crystal; space group; case; method; remark; cell volume per atom [Å³ per atom]
hexagonal CrGaP; P6̄2m; -; MACE-MPA-0 (machine-learned potential); -; 13.5
orthorhombic SnTiSi₂O₈; Pmmm; -; SevenNet-0 (machine-learned potential); -; 9.8
hexagonal GaInSe₂; P6̄m2; -; PET-OMAD-S+D3(BJ) (machine-learned potential); -; 25.2
cubic WZnSr₂S₆; Fm3̄m; -; PBE; -; 22.4
Mn2Fe2Co; Cm; -; SevenNet-l3i5 (machine-learned potential); -; 10.9
tetragonal Cu₂MgO₄; I4₁/a; -; PBE; -; 10.0
cadmium gallium oxide spinel; -; uniaxial strain ε = -1% along [110]; PET-MAD-S 1.6 (machine-learned potential); -; 11.4
trigonal InAuSe₂; P3m1; -; LDA; -; 26.7
monoclinic Al₃Ga₃As₅Sb; Cm; -; GFN1-xTB (tight binding); -; 23.5
monoclinic Mn₂CdO₃; C2/m; spin-paired calculation; PBEsol; -; 10.1
trigonal InBNP; P3m1; (0001) plane strained biaxially by -0.8%; PBE+D3; -; 13.8
ScMnB4; Pbam; -; PBE; -; 8.8
rhombohedral W₂TaN₃; R32; -; PBE; -; 10.6
orthorhombic Ag₃W₄; Fmm2; -; PBE; -; 16.7
LaLuAl2O6; R32; -; PBEsol; -; 10.3
orthorhombic FeCrB₂; Pmc2₁; -; RPBE; doubtful; 8.4
InScPI; P4mm; at 1.5 GPa; rev-vdW-DF2; -; 28.2
tetragonal Cu₂NF; P4̄m2; uniaxial strain ε = +2.4% along [110]; SevenNet-0 (machine-learned potential); -; 11.9
trigonal Pb₃Ge₁₃; P3m1; -; MACE-MPA-0 (machine-learned potential); -; 26.5
orthorhombic AlGaTi₂; Pmm2; uniaxial strain ε = +1.5% along [100]; PET-OMat-S (machine-learned potential); -; 16.1
monoclinic Pb₆SeS₅; C2/m; (010) plane strained biaxially by -0.75%; LDA; -; 24.7
monoclinic GaScYN₃; Cm; -; PBEsol; -; 11.8
In2AlAsSb2; P3m1; -1.6% biaxial strain in the (0001) plane; MACE-MPA-0 (machine-learned potential); -; 30.9
monoclinic ReMoS₄; C2/m; uniaxial strain ε = +1% along [001]; r²SCAN+D3(BJ); -; 17.8